Computed values

Within HSE03, tetragonal intermetallic Zr<sub>8</sub>Ru<sub>3</sub>Pd (P4/mmm, #123) is found to have a density of states within about 0.4 eV of the Fermi energy of 0.712 states/eV per atom.

Within PBEsol+DMFT, HfFe4Zr (F-43m) (+2% uniaxial strain along [001], other dimensions held) is found to have a computed band gap E<sub>g</sub> of 0.00 eV.

Within r2SCAN-L, orthorhombic Cd<sub>2</sub>MnPN<sub>4</sub> (Amm2, #38) (with the lattice vectors of Zn<sub>2</sub>MnPN<sub>4</sub>) is found to have a net magnetic moment μ of 0.00 μ_B/atom.

Within DFT-PBEsol, tetragonal intermetallic TiMn<sub>2</sub>Mg (P4/mmm, #123) (remark: doubtful) is found to have an atomic orbital magnetic moment (most magnetic element) of 0.015 μB.

triclinic C<sub>4</sub>H<sub>20</sub>B<sub>4</sub>Cl<sub>2</sub>N<sub>2</sub>O<sub>6</sub> (P-1, #2) (P = 3 GPa) was studied in HSE06+D3, where its computed minimum vertical band gap equals 5.334 eV.

Ni3Pd2Cu (P-3m1) (at 3 GPa) was studied in DFT-r2SCAN, where its net magnetic moment μ equals 0.51 μ_B/atom.

triclinic Li<sub>3</sub>Cu<sub>3</sub>P<sub>2</sub>S<sub>8</sub> (P1, #1) was studied in DFT-PBEsol, where its cell volume per atom equals 17.9 Å3/atom.

Within DFT-HSE06, trigonal intermetallic Ta<sub>2</sub>W<sub>3</sub>Co<sub>4</sub> (P-3m1, #164) is found to have a cell volume per atom of 14.5 Å3/atom.

Na2SiSe3 (Cmc21) (+0.5% biaxial strain in the (001) plane) was studied in DFT-HSE06, where its computed band gap E<sub>g</sub> equals 3.16 eV.

Within DFT-HSE06, monoclinic lutetium dicarbide (C2/m, #12) is found to have a computed band gap E<sub>g</sub> of 0.00 eV. In the lab, LuC2 (I4/mmm) shows a band gap of 0 eV (a metal, no gap).

rhombohedral manganese indium tin oxide (MnIn<sub>2</sub>SnO<sub>6</sub>) (R3, #146) ((10-10)-plane biaxial strain: +3%) was studied in r2SCAN-L, where its density of states within about 0.2 eV of the Fermi energy equals 0.161 states/eV per atom, its spin polarization ratio near the Fermi energy equals 97.10 % and its highest spin magnetic moment among all atomic sites equals 4.509 μB.

rhombohedral Ag<sub>3</sub>AsSe<sub>3</sub> (R3c, #161) ((0001)-plane biaxial strain: +0.75%) was studied in DFT-PBEsol, where its computed band gap E<sub>g</sub> equals 0.45 eV.

orthorhombic C<sub>3</sub>Te<sub>2</sub> (Cmce, #64) was studied in rev-vdW-DF2, where its cell volume per atom equals 24.7 Å3/atom.

Within BLYP, orthorhombic intermetallic Ti<sub>2</sub>PtAl<sub>3</sub> (Cmmm, #65) is found to have a computed band gap E<sub>g</sub> of 0.00 eV.

trigonal cesium yttrium manganese chloride (CsYMnCl<sub>6</sub>) (P-31c, #163) was studied in BLYP (remark: doubtful: it includes the strain energy of another functional's geometry), where its energy relative to the ordered P312 structure equals -0.048 meV/atom.

Within HSEsol, orthorhombic zirconium rhodium phosphide (ZrRhP) (Pnma, #62) is found to have a cell volume per atom of 14.8 Å3/atom.

Within DFT-PBEsol, monoclinic Sr<sub>2</sub>Fe<sub>2</sub>BiSbN (Cm, #8) is found to have a density of states within about 0.2 eV of the Fermi energy of 0.652 states/eV per atom and a highest spin magnetic moment among all atomic sites of 1.662 μB.

Within DFT-r2SCAN, rhombohedral intermetallic IrSn (R-3m, #166) is found to have a volumetric mass density of 14.40 g cm⁻³, an average nearest-neighbor distance of 2.750 Å, a unit cell dimension a of 3.179 Å, a length of lattice vector c of 12.28 Å and a closest interatomic contact involving iridium of 2.750 Å.

orthorhombic tungsten boride (W<sub>2</sub>B<sub>3</sub>) (Imm2, #44) ((100)-plane biaxial strain: +0.5%) was studied in DFT-r2SCAN, where its cell volume per atom equals 9.8 Å3/atom.

orthorhombic plutonium germanide (PuGe) (Pnma, #62) was studied in DFT (LDA), where its cell volume per atom equals 21.0 Å3/atom.

La5Se4S (I4/mmm) was studied in DFT-PBEsol, where its formation energy equals -2.07 eV/atom.

Within DFT-r2SCAN, TiPtGe (P42/mmc) is found to have a volumetric mass density of 9.715 g cm⁻³ and an average nearest-neighbor distance of 2.599 Å.

Au7Ni2In2 (C2/m) was studied in DFT-r2SCAN, where its volumetric mass density equals 14.32 g cm⁻³, its average nearest-neighbor distance equals 2.672 Å, its unit cell dimension a equals 8.424 Å, its lattice constant b equals 9.813 Å, its length of lattice vector c equals 5.388 Å and its angle between the a and c axes of the conventional cell equals 116.0 °.

Within DFT-PBEsol, SrSbS4 (P-1) is found to have a cell volume per atom of 24.7 Å3/atom.